DFT results

Al diffusion along the coincidence interface of Cu(111) with N-terminated wurtzite AlN(000-1), domain-matched at 13:9 surface unit cells, 13.9° twist, AlN carrying strains of -2.2% and -2.2% by RPBE (remark: the same calculation in r2SCAN missed its lab check; an idealized interface; the cell's two interfaces act on each other across the thin layer) -> migration barrier of the pair of substitutional Al and a vacancy on Cu sites (along [-101]) 1.40 eV, migration barrier of the pair of substitutional Al and a vacancy on Cu sites (along [1-21]) 1.40 eV, migration barrier of the Al interstitial or interstitialcy (along [-101]) 0.70 eV, migration barrier of the Al interstitial or interstitialcy (along [1-21]) 0.70 eV
grain boundary diffusion of Al along the Σ7 (321)[-111] symmetric tilt boundary in fcc Cu by RPBE (remark: the same calculation in r2SCAN missed its lab check) -> migration barrier of the pair of substitutional Al and a vacancy on Cu sites (along [-111]) 0.67 eV, migration barrier of the pair of substitutional Al and a vacancy on Cu sites (along [1-45]) 0.67 eV, migration barrier of the Al interstitial or interstitialcy (along [-111]) 0.81 eV, migration barrier of the Al interstitial or interstitialcy (along [1-45]) 0.81 eV